r²SCAN predicts that Ag4WO4 (001) in I4/mmm (7.3 Å thick film) has an ionization energy of 5.0 eV.

GGA-PBEsol gives InGaO3 (0001) in R-3 (4.7 Å thick film) an electron affinity of 4.0 eV.